* gas-phase ion-pair formation e⁻ + IrCp(CO) → IrCp⁻ + CO⁺ + e⁻: B2GP-PLYP-D3(BJ)//ωB97X-D3(BJ) (remark: not checked against measurements; a ground state's spin is unsure) thermochemical threshold at 0 K 15.98 eV
* gas-phase dissociative ionization e⁻ + Ru(allyl)Br(CO) → Ru(allyl)Br⁺ + CO + 2 e⁻: ωB97M-V//ωB97X-D3(BJ) (remark: not checked against measurements; a ground state's spin is unsure) thermochemical threshold at 0 K 9.68 eV
* SiClI + I⁻ channel of DEA to gaseous SiClI₂: PBE0-D3(BJ)//ωB97X-D3(BJ) (remark: not checked against measurements) thermochemical threshold at 0 K -1.26 eV
* the gas-phase dissociative ionization e⁻ + Bi(NMe2)2 → Bi(NMe2) + NMe2⁺ + 2 e⁻: ωB97M-V//ωB97X-D3(BJ) (remark: not checked against measurements; a ground state's spin is unsure; the ion is taken intact, though it has a lower isomer) thermochemical threshold at 0 K 10.26 eV